TiCu3Ga in Cmcm by r²SCAN → number of electrons in occupied 3d states per Ti atom 3.1, band center ε_3d − EF of occupied Ti states -2.11 eV, number of electrons in occupied 3d states per Cu atom 9.7, band center ε_3d − EF of occupied Cu states -3.54 eV, number of electrons in occupied 4s states per Ga atom 1.3, band center ε_4s − EF of occupied Ga states -7.44 eV
In4Pd15Mg in P4/mmm by r²SCAN → mean ε2 over 800–2500 nm (interband only, no Drude term) 31
CsPuCl5 in C2/c by r2SCAN+rVV10 → hole effective mass along the b axis 2.2 m₀, hole mass 11° off the ab-plane normal 3.6 m₀, effective mass of holes at 11° to the a-axis 10 m₀
SnCuIrSc in F-43m by r²SCAN → calculated E_gap with SO coupling 0.00 eV
Zn4ScCa in Pmmm by r²SCAN → C44 56.6 GPa, C55 35.4 GPa, C66 33.1 GPa
C10H16O10Zn in P-1 by r2SCAN+rVV10 → Pugh ratio (K/G) 2.29, compressional wave velocity 4.48 km/s, shear wave velocity 2.35 km/s, average speed of sound 2.63 km/s, Debye temp. 385 K, theoretical minimum κL 1.2 W m-1 K-1
ReLi3H6 in Cmc21 by r²SCAN → energy above the convex hull 27 meV/atom, cohesive energy 2.96 eV per atom, mass density 4.55 g/cm³, formation enthalpy with spin-orbit coupling -0.317 eV per atom
Sn2RhLa4 in P21/m by r²SCAN → number of electrons in occupied 5d states per La atom 2.0, band center ε_5d − EF of occupied La states -1.74 eV, number of electrons in occupied 4f states per La atom 0.2, band center ε_4f − EF of occupied La states -1.60 eV, number of electrons in occupied 4d states per Rh atom 8.2, band center ε_4d − EF of occupied Rh states -2.91 eV
TiMgBaF7 in P21/c by r2SCAN+U → net spin moment 0.1 Bohr magnetons per atom
C14H8Br2O2 in P21212 by r2SCAN+rVV10 → V/N 11 Å^3/atom
EuSHI in P63mc by r2SCAN+rVV10 → calculated Eg^dir 0.97 eV, calculated E_gap with SO coupling 0.63 eV
Pt4CoFe5 in Pmmm by r²SCAN → D(EF) 0.59 per eV per atom